compound	space group	case	functional	remark	result
wurtzite AlN	P63mc	Ge on Al's site next to O on N's site, in its lowest form at each charge	hybrid DFT (HSE06)	the pair may not be bound; its two charges lie on unlike sites or axes; not checked against measurements	transition level ε(2+/0) measured from the VBM 3.07 eV; pressure coefficient of the (+2/0) charge transition level with respect to the valence band edge 14 meV/GPa; ∂(E_CBM − ε(+2/0))/∂P 29 meV/GPa
one H2O inserted into the amorphous InGaZnO4 network as either an intact molecule or a pair of hydroxyls	-	Fermi level at the conduction band minimum, against water vapour	DFT (r2SCAN)	a learned potential made the glass; not checked against measurements, and a related check on crystals missed; without dispersion	standard deviation over sites beside voids of the formation energy (charge 0, as two hydroxyls) 0.28 eV; standard deviation over sites beside voids of the formation energy (charge 0, as a whole molecule) 0.20 eV
silicon (Si)	-	cadmium interstitial, total spin moment of 0 μB in the +2 charge state and 1 μB in the +1 charge state	DD-r2SCAN	one charge is never the lowest (negative U); such values missed their lab check	free-to-bound emission linewidth at 0 K (electron capture in charge state +2) 0.04 eV; emission linewidth at 0 K for hole capture by the +1 charge state 0.04 eV
Cl at an interstitial site in amorphous In-Ga oxide (In:Ga = 1:5 at. ratio)	-	at a site where it rests at charge -1 as a chloride ion, with Cl bonded to Ga at 2.43 Å, Fermi level at the conduction band minimum, against ½Cl2	DD-PBE0	a learned potential made the glass; not checked against measurements; one site in one model	E_f (q = -1) -1.99 eV
amorphous Si2N2O surface model with NH2, OH and NH groups at respective areal densities of 1.7, 3.4 and 3.4 nm⁻²	-	reaction N-H* + GeCl4 → N-GeCl3* + HCl, supercell area 1.18 nm², p_gas = 10 Pa	transition-state theory on HSE06-D3(BJ)//r2SCAN+rVV10	r2SCAN+rVV10 missed its lab check on sticking probabilities; includes a surface proton's move; its edge-sharing tetrahedra may be unusually reactive; one patch of a glass that a learned potential made; the slab has a lower form	Arrhenius activation energy of the reaction from the adsorbed state at 250 °C 0.66 eV; log10(k/s⁻¹) from the adsorbed state at 250 °C 6.3
substrate-free HfO2 film 8 cation layers thick, cut parallel to the (011) plane of the monoclinic P21/c crystal	-	3 O per face in a 37 Å² surface unit cell, each replaced with 2 F	r2SCAN+rVV10	not checked against measurements	E_surf (mean of both faces, relative to the crystal and free HF and H2O at 0 K) -0.69 J/m2; ΔE vs. bulk m-phase (P21/c) and free HF and H2O at 0 K -200.4 meV per cation; reaction energy relative to the bare film per O replaced by 2 F, consuming HF and releasing H2O (negative if favorable) -2.073 eV; absolute value of the vacuum-level discontinuity across the film 0.00 eV; Δ(E_vac − E_VBM) relative to the bare film (bulk VBM, mean of the two faces) 3.39 eV
layered hexagonal phase of AlN containing magnesium at 16.7% and tantalum at 8.33% of the cation sites, constrained to stay flat	-	+1% biaxial strain relative to the wurtzite phase's (0001) plane, one Al36Mg8Ta4N48 SQS cell	DFT (LDA)	not checked against measurements	a 3.195 Å; unit-cell parameter c 4.333 Å
substrate-free ZrO2 film 8 cation layers thick, cut parallel to the (-101) plane of the monoclinic P21/c crystal	-	under -1.5% biaxial strain, clean surfaces	r2SCAN+rVV10	not checked against measurements; the k-mesh can miss a band edge	ionization energy averaged over both surfaces 6.58 eV; Eea averaged over the two sides 2.54 eV; theoretical bandgap (counting any surface states) 4.04 eV
F-43m InAs containing 5.6×10²⁰ cm⁻³ of Ge_In defects (3.12% of In sites)	-	without spin-orbit coupling, r2SCAN+rVV10 cell size and shape kept as before doping, periodically spaced neutral dopants	HSE06 on r2SCAN geometries	not checked against measurements	rigid-band Fermi level above the CBM of the pristine host at the same electron density 1.359 eV; Fermi-level density of states N(EF) for the same number of electrons in rigid host bands 3e+21 per eV per cm³
2H-WS2	P63/mmc	Au on W's site, in the growth that favours it most, with chemical potentials relative to the elements of -0.18 eV for Au and -2.74 eV for W	r2SCAN+rVV10 with HSE06 band edges	a lower state may be missing; not checked against measurements	defect formation energy ΔHD,q (q = -2, EF = EV) 6.49 eV
clean (110)-oriented NiAl surface	-	O atom (in CO; bonded to C) of reacted Cr(CO)6 (split into C5CrO5 (on Al and Ni) and CO (on Ni)), surface coverage 1.08 nm⁻²	PBEsol ΔSCF on r2SCAN+rVV10 geometries	not checked against measurements; other products may be lower	O 1s binding energy shift relative to O bonded to C in gas-phase Cr(CO)6 (work function of the adsorbate-free surface added) -2.72 eV
H3PO4-promoted Si–N hydrolysis of the silicon nitride model cluster Si(NH2)F2-NHSiH3 in water	-	associative alternative to the lowest reaction path identified, at 1 M etchant with 3 more explicit waters	ωB97M-V/SMD//B3LYP-D4	this method missed its lab check; ωB97M-V's Si-N barriers are far below those from measured etch rates	Gibbs free energy of activation ΔG‡ at 25 °C for the greatest climb from the reactants or any previously reached minimum 48.6 kJ mol⁻¹